crystal; space group; functional; volume [Å³ per atom]
LiYSi; P-62m; PET-OMat-S (machine-learned potential); 20.1